compound; case; method; remark; energy of the vertical -2 → -1 charge transition level measured from the valence band edge of amorphous ZrO2 [eV]; ionic relaxation energy in charge state -1 after a vertical transition from charge state -2 [eV]; mass-weighted atomic displacement on charge capture or emission, ΔQ (-1/-2) [amu^½ Å]
oxygen vacancy (V_O) close to the interface between amorphous ZrO2 and amorphous Al2O3; 3-coordinated site (all Zr) in amorphous ZrO2, 4.2 Å away from interface 1; HSE06; "one site in one model; the glass itself may hold the carrier; this method missed its lab check"; 4.04; 0.75; 3.3